Computed values

film of SiO$_{2}$(100) (P4$_{1}$2$_{1}$2) on orthorhombic SnS(100); r²SCAN+rVV10 with HSE06 band edges; valence band offset (SiO$_{2}$ relative to SnS): -3.28 eV; conduction band offset (SiO$_{2}$ relative to SnS): 3.05 eV
C15 NdMg$_{2}$(110)/rhombohedral AlF$_{3}$(11$\bar{2}$0) interface; r²SCAN+rVV10 with HSE06 band edges (remark: this method failed a lab check: a barrier's change between two metals on one substrate; 4f levels left out); n-type SBH: 2.10 eV; p-type SBH: 8.64 eV
Sb(0001)–LaScO$_{3}$(100) (orthorhombic perovskite structure) interface; r²SCAN+rVV10 (remark: this method failed a lab check: a work of adhesion's change between two substrates); W$_{sep}$: 0.410 J m⁻²; W$_{ad}$ (capped at 2γ_metal): 0.410 J m⁻²
ZnCdSe (Zn content 43.75%)/Hg$_{0.3125}$Cd$_{0.6875}$S$_{0.875}$Se$_{0.125}$ heterostructure, coherently strained to (001)-oriented Zn$_{0.5}$Cd$_{0.5}$Se; HSE06 + SOC; conduction band offset (Hg$_{0.3125}$Cd$_{0.6875}$S$_{0.875}$Se$_{0.125}$ relative to Zn$_{0.4375}$Cd$_{0.5625}$Se): -0.549 eV; valence band offset (Zn$_{0.4375}$Cd$_{0.5625}$Se relative to Hg$_{0.3125}$Cd$_{0.6875}$S$_{0.875}$Se$_{0.125}$): 0.232 eV; theoretical E$_{g}$(Zn$_{0.4375}$Cd$_{0.5625}$Se): 1.68 eV; theoretical E$_{g}$(Hg$_{0.3125}$Cd$_{0.6875}$S$_{0.875}$Se$_{0.125}$): 1.37 eV